| Formula | System | Functional | d(O_ads–Ru_surf), shortest [angstrom] | Intramolecular C–H bond length of the adsorbed species [angstrom] | Intramolecular C–O bond length of the adsorbed species [angstrom] |
|---|---|---|---|---|---|
| CO-precovered Ru(0001) (9.8 CO per nm²) with adsorbed HCHO | slab area 1.02 × 10⁻¹⁴ cm² per cell | rev-vdW-DF2 | 2.13 | 1.10 | 1.23 |